Simulation summary

Compound  Case  Method  Remark  Harmonic frequency [cm-1]
otherwise H-saturated Si(110) surface  band of the umbrella of SiH3 bonded to Si (one mode per cell) at the reacting site after the step Si2H6(g) → Si2H5* + H* (at two bonded surface atoms (bare Ge and bare Ge)), slab model with a cell area of 1.3 nm²  PBEsol  the product may have lower forms  810
a-SiO$_{2}$ terminated by OH at an areal density of 4.1 nm⁻²  band of the Si-O stretch of O bonded to Hf and Si (mixed with the motion of the slab's own bonds; Hf-O stretch of O bonded to Hf and Si; one mode per cell) at the reacting site after the step O-H* + HfCl4 → O-HfCl3* + HCl, slab model with a cell area of 1.5 nm²  PBEsol  such values missed their lab check in r2SCAN+rVV10; one small patch, and a learned potential made the glass; the product may have lower forms  1058